Simulation summary

* SnSi4O(AsO4)6 in R-3c: r2SCAN formation enthalpy -1.85 eV atom⁻¹
* orthorhombic PtThZn in Pnma: PBEsol formation enthalpy -0.88 eV atom⁻¹
* YHSe in P4/nmm, no spin: r2SCAN+rVV10 formation enthalpy -1.59 eV atom⁻¹
* Cd4Al6O12S in I-43m: r2SCAN formation enthalpy -2.56 eV atom⁻¹